Computed values

H loss from Si3H8* to give SiH3SiH2SiH2* and H* on the Si-terminated (111) facet of NiSi2 already carrying 8.7 Cl adatoms per nm², periodic surface cell of 1.15 square nanometres
functional: RPBE//rev-vdW-DF2
remark: not checked against measurements; the surface itself rearranges; the layer rearranges into a higher form than its reference, and a lower one may exist
reaction energy (each species adsorbed separately): 1.72 eV

dissociation of adsorbed SiH4 into SiH3* and H* on Ni-terminated δ-Ni2Si(100) (lattice parameters b < a < c) bearing 5.7 Cl atoms per nm², periodic surface cell of 1.05 square nanometres
functional: r2SCAN+rVV10//rev-vdW-DF2
remark: not checked against measurements
reaction energy (each species adsorbed separately): -0.20 eV

bare bixbyite In2O3(111), ligand transfer O* + NbF5 → O-NbF4* + F*, which hands F to a top In atom (originally bonded to 5 O), 1.78 nm² cell
functional: ωB97M-V//r2SCAN+rVV10
remark: not checked against measurements; a halogen has also taken the site of a surface O
reaction energy (from the separated reactants to the product, at the best site found): -2.22 eV

H loss from adsorbed cyclo[CH(CH3)CH2CH2CH2CH2] to give adsorbed cyclo[C(CH3)CH2CH2CH2CH2] and adsorbed H on Sc/Si-terminated ScSi(010) (axes ordered c < a < b)
functional: rev-vdW-DF2
remark: not checked against measurements
reaction energy (each species adsorbed separately): 0.05 eV

reaction Rh(CH2CHCHCH2)(Cp)* → Rh(CH2CHCHCH2)* + (Cp)* on Rh(100)
functional: optB88-vdW//rev-vdW-DF2
remark: this method puts whole depositions too far uphill; an adsorbate's ring lies on the surface, and has nearly left its metal
reaction energy (each species adsorbed separately): -0.87 eV

reaction C2H6* → 2 CH3* on Mo/Si-terminated tetragonal MoSi2(110)
functional: r2SCAN+rVV10//rev-vdW-DF2
remark: not checked against measurements
reaction energy (each species adsorbed separately): 0.49 eV

(101) face of α-cristobalite (SiO2) bearing 4.9 single silanols (≡Si–OH) per square nanometre, reaction O-AlMe(OiPr)* + N2H4 → O-Al(OiPr)(NHNH2)* + CH4 (co-reactant's ligand exchange; following O-H* + AlMe2(OiPr) → O-AlMe(OiPr)* + CH4; the grafted Al is bonded to one O and one OH of the surface), computational cell spanning 1.63 nm^2
functional: HSE06-D3(BJ)//r2SCAN+rVV10 with a ωB97M-V cluster correction
remark: not checked against measurements
reaction energy (from the separated reactants to the separated products): -0.67 eV
reaction energy (from the separated reactants to the adsorbed products, before desorption): -0.84 eV
desorption energy of the gaseous product: 0.17 eV

amorphous Y2O3, reaction Y-O + HCl → Y-Cl + H-O of one molecule with one Y-O bond, at one 2.27 Å bond picked for a low product, with the attacked Y bonded to 7 O, and the leaving O to 4 Y at angles of 93°, 123° and 133° to the bond
functional: r2SCAN on r2SCAN+rVV10 geometries
remark: the same calculation in r2SCAN+rVV10 missed its lab check on reaction energies; a learned potential made the glass; other bonds change too; the search is unsure in glasses with a metal; the molecule falls apart with no barrier; the attacked bond doesn't fully break; includes a lasting rearrangement of the glass; includes a settling of the glass itself
reaction energy (from the free gas and the empty glass, negative if favourable): -1.93 eV